Calculated properties

Q: What does rev-vdW-DF2 give for one Fe atom on a substrate-free 1H-NbS₂ single layer with an isolated S vacancy in the upper atomic plane of S (adatom binding site reached from the lower side)?
A: The Bader charge of Fe is 0.56 e, the Hirshfeld moment of Fe is 2.32 μB, the net spin moment is 2.64 μB, the shortest Fe-S distance is 2.15 Å and the shortest Fe-Nb distance is 2.73 Å.

Q: What does transition-state theory on rev-vdW-DF2//r2SCAN+rVV10 give for dicarbonyl(cyclopentadienyl)cobalt adsorbed on a full inhibitor layer of (dimethylamino)trimethylsilane (bound by SiMe3(NMe2) → SiC5H14N* + ½ H2; 1.9 per nm²) on bare Ru(0001) slab (A = 1.57 nm², P = 10 Pa) (remark: not checked against measurements; it binds more strongly between the inhibitors; with estimated vibrations)?
A: The log10 of the equilibrium fractional coverage by the intact molecule, ignoring reactions (250 °C) is -10.8.

Q: What does r2SCAN+rVV10 give for tetragonal (P42/nmc) HfO2 with Al on 12.5% of the cation sites and compensating vacancies on 3.12% of the O sites (clamped to the polar phase's (111) plane at +2% biaxial strain, in its own lowest orientation, one quasi-random Hf28Al4O62 cell) (remark: the tetragonal cell is distorted, and is tetragonal only on average)?
A: The effective coordination number of Al is 4.5, the mean bond length of Al is 1.829 Å, the effective coordination number of Hf is 6.3, the mean bond length of Hf is 2.120 Å, the effective coordination number of O is 3.0 and the mean bond length of O is 2.072 Å.

Q: What does HSE06-D3(BJ)//r2SCAN+rVV10 give for the reaction AsH3(g) + Cl* → AsH2* + HCl(g) (exchange with a surface group; the two bonds swap partners) at a surface Ge atom next to Ge on Cl-covered Si(001)-2×1 (surface cell area 2.36 nm²) (remark: not checked against measurements; includes a rearrangement after desorption)?
A: The overall barrier (largest rise from any state to a later one, desorption included) is 0.69 eV.

Task: estimate the DFT-HSE06 result for interstitial F near the interface of amorphous HfO2 on amorphous InGa3Zn2O8 (0.1 Å into the amorphous HfO2 from interface 1, bonded to 1 Hf + 1 Zn at charge +1, bonded to 2 Hf + 1 Zn at charge -1) (remark: one site in one model; this method missed its lab check; includes rebonding).
Answer: mass-weighted displacement ΔQ between the charge states (+1/0) 13.9 amu^½ Å

Q: What does DFT-PBEsol give for a-Hf₂Si (quenched from the melt) (remark: not fully relaxed; a learned potential made the glass)?
A: The density of states at the Fermi level is 0.74 states/(eV atom) and the energy above the I4/mcm crystal is 0.314 eV/atom.

Task: estimate the B2GP-PLYP-D3(BJ)//ωB97X-D3(BJ) result for the gas-phase dissociative electron attachment e⁻ + Te(tBu) → Te + tBu⁻ (remark: not checked against measurements).
Answer: thermochemical threshold energy at 0 K 2.13 eV

Q: What does optB88-vdW//rev-vdW-DF2 give for Ir(111) with adsorbed CH₃C(C)O (remark: the same calculation in rev-vdW-DF2 missed its lab check)?
A: The formation energy (against CH4(g), H2O(g) and H2(g)) is 2.80 eV.